Calculated properties

Formula	Space group	Case	Functional	Result
Ca6GeO8	Fm-3m, No. 225	-	Boltzmann equation in r2SCAN	wave-like tunneling fraction of the lattice thermal conductivity at 300 K from the Boltzmann transport equation with r2SCAN 6.08 %; lattice thermal conductivity anisotropy ratio κ_max/κ_min at 300 K (BTE, r2SCAN) 1.00; lattice contribution to the thermal conductivity along the least conducting axis at 300 K, calculated by solving the BTE with the r²SCAN functional 8.71 W/m·K; average phonon linewidth-to-frequency ratio at 300 K from the Boltzmann transport equation with r2SCAN 1.93 %; Tr(κ_L)/3 (r2SCAN, T = 300 K) 8.7 W/m·K
Sb2TeSe2	R-3m, No. 166	(0001) surface	r2SCAN+rVV10	surface energy γ 0.16 J m-2
TaHfO3N	P21, No. 4	-	r2SCANh	volume 11.1 A^3/atom
BeGeAs2	I-42d, No. 122	temperature: 300	HSE06	phonon thermal conductivity in the direction of highest conductivity at 300 K from HSE06 Boltzmann transport calculations 50.06 W/m·K; directionally averaged lattice thermal conductivity κ_L of the isotopically pure crystal at 300 K from the HSE06 phonon BTE 52.37 W/m·K; HSE06-BTE ratio of four-phonon to total scattering for heat-conducting modes at T = 300 K 5.7 %; HSE06 BTE mean free path Λ_50 at 50% thermal conductivity accumulation at 300 K 425.1 nm; κ_ph(300 K) along a from HSE06 Boltzmann transport calculations 50.06 W/m·K; lattice thermal conductivity κ_b at 300 K from HSE06 BTE calculations 50.06 W/m·K
Li6LaSb3	R-3m	temperature: 900, bands: hse06, carriers: electrons, doping: 19	perturbation theory (r2SCAN)	optical dielectric constant (AMSET input) 11.4
CuTiON	R3m	-	r²SCAN	bulk modulus B_0 189 GPa
In2SnS4	Fd-3m	-	r²SCAN	formation energy from the elements -0.58 eV/atom
PdIrGe	Pnma, No. 62	-	r²SCAN	formation energy from the elements -0.31 eV/atom
ordered Hg0.25Cd0.5Zn0.25Se	Pmn21, No. 31	temperature: 300	Boltzmann equation in r2SCAN+rVV10	BTE-calculated mean phonon thermal conductivity κ_ph at 300 K using the r²SCAN functional 1.19 W/m·K; lattice contribution to the thermal conductivity along the least conducting axis at 300 K, calculated by solving the BTE with the r²SCAN functional 1.06 W/m·K; lattice thermal conductivity anisotropy ratio κ_max/κ_min at 300 K (BTE, r2SCAN) 1.22; average frequency-normalised phonon broadening at 300 K from r2SCAN including dispersion interactions 3.9 %; wave-like tunneling fraction of the lattice thermal conductivity at 300 K from the Boltzmann transport equation with r2SCAN 10.04 %
GaCsP2	P21, No. 4	temperature: 300	r²SCAN	c-axis lattice thermal conductivity at 300 K from the Boltzmann transport equation with r2SCAN 0.86 W/m·K
ZnGaAlGeN4	I-4	-	r²SCAN	total magnetic moment per atom 0.00 Bohr magnetons per atom
NiSrO3	C2/m, No. 12	temperature: 300	r2SCAN+U+rVV10	c-axis lattice thermal conductivity at 300 K from the Boltzmann transport equation with r2SCAN+U 3.47 W/m·K
AlZnON	R3m, No. 160	-	HSE06 with spin-orbit coupling where it matters, at 300 K	conduction-band DOS effective mass from HSE06 0.29 m_e
Bi2Mg2Ca	P-3m1, No. 164	temperature: 300, grain: 50	Boltzmann equation in PET-MAD, on a structure that the potential relaxed and DFT didn't	average lattice thermal conductivity at 300 K for a grain size of 50 nm (BTE, machine-learning potential) 1.88 W/m·K
TaNi2Bi3O9	P3c1, No. 158	-	r2SCAN+U	total magnetic moment per atom 0.00 Bohr magnetons per atom
VMoH4	P4/mmm	(201) surface	r²SCAN	surface energy γ 1.46 J m-2